DFT results

Pm3̄n V₃Si(100)/F4̄3m SiC(100) Schottky contact by r²SCAN+rVV10 with HSE06 band edges (remark: this method failed a lab check: a barrier's change between two metals on one substrate) → n-type Schottky barrier 0.16 eV, p-type Schottky barrier 2.07 eV